Simulation summary

compound & symmetry & case & method & remark & result \\
\hline
Sn₂PtS₄Se₂ & - & 2D sheet, both in-plane lattice constants changed by +0.8% & PET-MAD-S 1.6 (machine-learned potential) & - & ΔE vs. the undeformed cell 1.472 meV/atom; mean in-plane 2D stress (positive = tensile) 0.736 N/m \\
GeS & R3m & -3% biaxial strain in the (0001) plane & LDA & - & ΔE vs. the undeformed cell 14.72 meV/atom; avg. in-plane stress (+ = tension) -4.078 GPa \\
WMoO6 & Pmma & +2% biaxial strain in the (100) plane & GGA-PBE & - & ΔE vs. the undeformed cell 10.67 meV/atom; avg. in-plane stress (+ = tension) 5.945 GPa \\
Sc₂Ge₂Te₅ & P3̄m1, No. 164 & (0001) biaxial strain, ε = -2.4% & rev-vdW-DF2 & - & ΔE vs. the undeformed cell 9.203 meV/atom; avg. in-plane stress (+ = tension) -2.178 GPa \\
cadmium telluride & - & uniaxial strain ∥ [111]: +0.5% & PBE+D3(BJ) & - & ΔE vs. the undeformed cell 0.129 meV/atom; σ (uniaxial, tension positive) 0.236 GPa \\
HfZrSn₂Se₈ & C2, No. 5 & (010) biaxial strain, ε = -1% & PET-MAD-S 1.6+D3(BJ) (machine-learned potential) & - & ΔE vs. the undeformed cell 0.221 meV/atom; avg. in-plane stress (+ = tension) -0.111 GPa \\
stannic oxide & I4/m, No. 87 & uniaxial strain ∥ [001]: -0.8% & vdW-DF-cx & - & ΔE vs. the undeformed cell 0.734 meV/atom; σ (uniaxial, tension positive) -1.884 GPa \\
MgZn₂O₃ & Cm, No. 8 & (001) biaxial strain, ε = +0.75% & PET-OMAD-S (machine-learned potential) & - & ΔE vs. the undeformed cell 0.698 meV/atom; avg. in-plane stress (+ = tension) 1.250 GPa \\
rock-salt TiN & Fm-3m & -2% uniaxial strain along [001] & GGA-PBE & doubtful: it includes the strain energy of another functional's geometry & ΔE vs. the undeformed cell 14.64 meV/atom \\
Mg₇SiN₆ & Ibam, No. 72 & (001)-plane biaxial strain: +1.6%, cell clamped out of plane & GGA-PBE & - & ΔE vs. the undeformed cell 5.507 meV/atom; avg. in-plane stress (+ = tension) 4.748 GPa \\
GaAlAs₂ & Cm, No. 8 & uniaxial strain ∥ [100]: +1.5%, transverse dimensions constant & CHGNet 0.3.0 (machine-learned potential) & - & ΔE vs. the undeformed cell 1.117 meV/atom; σ (uniaxial, tension positive) 1.000 GPa \\
NbPF & Cmmm & -2.4% uniaxial strain along [010] & GGA-PBEsol & doubtful & ΔE vs. the undeformed cell 10.04 meV/atom \\
hexagonal lanthana & - & (0001) biaxial strain, ε = -3% & revPBE & - & ΔE vs. the undeformed cell 21.94 meV/atom; avg. in-plane stress (+ = tension) -7.157 GPa \\
TiVO4 & Pc & +1.5% biaxial strain in the (001) plane & PET-OMat-S (machine-learned potential) & - & ΔE vs. the undeformed cell 4.230 meV/atom; avg. in-plane stress (+ = tension) 4.248 GPa \\
InAuS3 & C2/c & -1.2% biaxial strain in the (100) plane & PET-OMAD-S (machine-learned potential) & - & ΔE vs. the undeformed cell 1.240 meV/atom; avg. in-plane stress (+ = tension) -0.773 GPa \\
CrMn₂Ni₃P₃ & Amm2, No. 38 & (010) biaxial strain, ε = -1% & PET-OMat-S (machine-learned potential) & - & ΔE vs. the undeformed cell 1.797 meV/atom; avg. in-plane stress (+ = tension) -2.509 GPa \\